First-principles data

1. adsorbed Sb monomer at a type-B step (triangular microfacet) on Ru(0001): PBEsol distance to the nearest Ru atom at the step's foot 2.70 Å, atoms-in-molecules (Bader) charge at the step foot 0.15 e, absolute Hirshfeld spin magnetic moment at the base of the step 0.00 μB